We ran DFT-HSE06 on β-Y2NCl3 (C2/m) and found that its calculated minimum direct energy gap is 3.76 eV. We ran r²SCAN+rVV10 on NbTeCl (R3m) and found that its mass per unit volume is 5.99 g cm⁻³, its formation energy ΔEcp relative to the most competing phases is 50 meV atom⁻¹ and its atomization energy per atom is 4.55 eV atom⁻¹. When Na4SnSe4 (P-421c) is calculated with DFT-HSE06, the calculated Eg is 2.48 eV. Experimentally, Na4SnSe4 (tetragonal) has a band gap of 2.17 eV (single crystal). When lead iodide (PbI2) (P4/mmm) is calculated with DFT-PBE, the formation energy per atom is -0.53 eV atom⁻¹. In the lab, PbI2 (trigonal, P-3m1) shows a formation enthalpy of -175.5 kJ/mol (298 K).